r2SCAN with HSE06 band edges gives Zn on InAlAs2(001) (remark: this method failed a lab check: a barrier's change between two contacts on one III–V crystal; this method failed a lab check: a barrier's change between two nitrides or other such compounds on Si or Ge) a Schottky barrier Φn of 0.550 eV and a Schottky barrier Φp of 0.810 eV.
r2SCAN with HSE06 band edges gives K/CdZnTe2(110) (remark: this method failed a lab check: a barrier's change between two contacts on one III–V crystal; this method failed a lab check: a barrier's change between two nitrides or other such compounds on Si or Ge) a Schottky barrier Φn of 0.0587 eV and a Schottky barrier Φp of 1.42 eV.
r2SCAN+rVV10 with HSE06 band edges predicts that C15 LuIr2(110)/cubic InP(110) (remark: this method failed a lab check: a barrier's change between two metals on one substrate) has a Schottky barrier Φn of 0.333 eV and a Schottky barrier Φp of 1.05 eV.
r2SCAN+rVV10 with HSE06 band edges gives cubic ScSe(100)/orthorhombic Li2PdO2(001) (remark: this method failed a lab check: a barrier's change between two metals on one substrate) a Schottky barrier Φn of 1.35 eV and a Schottky barrier Φp of 1.89 eV.
r2SCAN+rVV10 with HSE06 band edges gives rutile IrO2(100)/orthorhombic ZrGeTe4(010) (remark: this method failed a lab check: a barrier's change between two metals on one substrate) a Schottky barrier Φn of 0.571 eV and a Schottky barrier Φp of 0.0669 eV.
r2SCAN+rVV10 with HSE06 band edges gives WC-type MoP(10-10)/orthorhombic Cu2CdGeS4(110) (remark: this method failed a lab check: a barrier's change between two metals on one substrate) a Schottky barrier Φn of 0.749 eV and a Schottky barrier Φp of 0.949 eV.
r2SCAN with hybrid band edges gives the a-AlGaO3/GaN heterojunction (remark: a learned potential made the glass; this method failed a lab check: barrier for electrons) a band offset CBM(AlGaO3) − CBM(GaN) of 1.22 eV.
r2SCAN with HSE06 band edges gives NiGe/SiGe(110) a Schottky barrier Φn of 0.702 eV and a Schottky barrier Φp of 0.332 eV.
r2SCAN+rVV10 with HSE06 band edges predicts that Fm-3m Cu(111) on I-42d ZnCN2(110) (remark: this method failed a lab check: a barrier's change between two metals on one substrate) has a Schottky barrier Φn of 2.89 eV and a Schottky barrier Φp of 2.03 eV.
r2SCAN+rVV10 with HSE06 band edges predicts that P4/mbm Ta3B2(100) on P63/mmc LaSeF(10-10) (remark: this method failed a lab check: a barrier's change between two metals on one substrate) has a Schottky barrier Φn of -0.0388 eV and a Schottky barrier Φp of 2.49 eV.
r2SCAN+rVV10 with HSE06 band edges gives rutile RuO2(100)/cubic SrN2O6(110) (remark: this method failed a lab check: a barrier's change between two metals on one substrate) a Schottky barrier Φn of 1.86 eV and a Schottky barrier Φp of 3.92 eV.
r2SCAN+rVV10 with HSE06 band edges predicts that orthorhombic NbB(010)/monoclinic BiVO4(010) (remark: this method failed a lab check: a barrier's change between two metals on one substrate) has a Schottky barrier Φn of 0.282 eV and a Schottky barrier Φp of 2.86 eV.
r2SCAN+rVV10 with HSE06 band edges predicts that the Mg(10-10)/monolayer MoSi2N4 junction (remark: this method failed a lab check: a barrier's change between two contacts, against spectra) has a Schottky barrier Φn of 0.0581 eV and a Schottky barrier Φp of 2.32 eV.
r2SCAN with HSE06 band edges predicts that Bi on Ge(110) has a Schottky barrier Φn of 0.636 eV and a Schottky barrier Φp of 0.0164 eV.
r2SCAN with HSE06 band edges gives Au/In2AsP(110) (remark: this method failed a lab check: a barrier's change between two contacts on one III–V crystal; this method failed a lab check: a barrier's change between two nitrides or other such compounds on Si or Ge) a Schottky barrier Φn of 0.132 eV and a Schottky barrier Φp of 0.619 eV.
r2SCAN+rVV10 with HSE06 band edges gives the Pt(100)/monolayer ZrS3 junction (remark: the sheet didn't stay whole; this method failed a lab check: a barrier's change between two contacts, against spectra) a Schottky barrier Φn of 0.358 eV and a Schottky barrier Φp of 1.67 eV.
r2SCAN+rVV10 with HSE06 band edges predicts that antifluorite Rh2P(111)/orthorhombic SrGa2Te4(010) (remark: this method failed a lab check: a barrier's change between two metals on one substrate) has a Schottky barrier Φn of 0.0271 eV and a Schottky barrier Φp of 0.820 eV.
r2SCAN+rVV10 with HSE06 band edges gives orthorhombic Ti3B4(001)/hexagonal WS2(0001) (remark: this method failed a lab check: a barrier's change between two metals on one substrate) a Schottky barrier Φn of 0.474 eV and a Schottky barrier Φp of 1.03 eV.
r2SCAN+rVV10 with HSE06 band edges predicts that fcc Al(100)/orthorhombic TaVO5(100) (remark: this method failed a lab check: a barrier's change between two metals on one substrate) has a Schottky barrier Φn of 0.0160 eV and a Schottky barrier Φp of 3.48 eV.
r2SCAN+rVV10 with HSE06 band edges gives P63/mmc WB2(10-12) on P63mc MgTe(10-10) (remark: this method failed a lab check: a barrier's change between two metals on one substrate) a Schottky barrier Φn of 1.83 eV and a Schottky barrier Φp of 1.28 eV.
r2SCAN+rVV10 with HSE06 band edges predicts that fcc Al(100)/olivine-type Ca2GeO4(100) (remark: this method failed a lab check: a barrier's change between two metals on one substrate) has a Schottky barrier Φn of 0.970 eV and a Schottky barrier Φp of 4.48 eV.
r2SCAN+rVV10 with HSE06 band edges gives Pt(111) on BaF2(110) (fluorite structure) a Schottky barrier Φn of 5.13 eV.
r2SCAN+rVV10 with HSE06 band edges gives Mo(110) on top of Nb2O5(111) (B-type pentoxide structure) a Schottky barrier Φn of 0.480 eV.
r2SCAN+rVV10 with HSE06 band edges gives TiSi2(010) [Cmcm]/monoclinic As2Te3(201) (remark: this method failed a lab check: a barrier's change between two metals on one substrate) a Schottky barrier Φn of 0.384 eV and a Schottky barrier Φp of 0.282 eV.
r2SCAN+rVV10 with HSE06 band edges gives fcc Ag(111)/cubic K2Pt(111) (remark: this method failed a lab check: a barrier's change between two metals on one substrate) a Schottky barrier Φn of 0.116 eV and a Schottky barrier Φp of 1.71 eV.
r2SCAN+rVV10 with HSE06 band edges predicts that the Mo(100)/monolayer GaS junction (remark: the sheet didn't stay whole; this method failed a lab check: a barrier's change between two contacts, against spectra) has a Schottky barrier Φn of 1.35 eV and a Schottky barrier Φp of 1.92 eV.
r2SCAN+rVV10 with HSE06 band edges gives cubic TiIr3(110)/cubic Cu3NbSe4(110), lattice match 2 (remark: this method failed a lab check: a barrier's change between two metals on one substrate) a Schottky barrier Φn of 1.13 eV and a Schottky barrier Φp of 1.02 eV.
r2SCAN with HSE06 band edges gives Na/InAlP2(001) (remark: this method failed a lab check: a barrier's change between two contacts on one III–V crystal; this method failed a lab check: a barrier's change between two nitrides or other such compounds on Si or Ge) a Schottky barrier Φn of 0.941 eV and a Schottky barrier Φp of 1.29 eV.
r2SCAN with HSE06 band edges predicts that BaGe/Si(110) has a Schottky barrier Φn of 0.568 eV and a Schottky barrier Φp of 0.551 eV.
r2SCAN+rVV10 with HSE06 band edges predicts that Pb(111) on top of HfSiO4(100) (zircon structure) has a Schottky barrier Φn of 2.22 eV.
r2SCAN+rVV10 with HSE06 band edges gives monolayer InSe on Mo(111) (remark: the sheet didn't stay whole; this method failed a lab check: a barrier's change between two contacts, against spectra) a Schottky barrier Φn of 1.01 eV and a Schottky barrier Φp of 1.41 eV.
r2SCAN+rVV10 with HSE06 band edges gives γ′-Cu3Al(001)/cubic RbI(100) (remark: this method failed a lab check: a barrier's change between two metals on one substrate) a Schottky barrier Φn of 2.25 eV and a Schottky barrier Φp of 2.35 eV.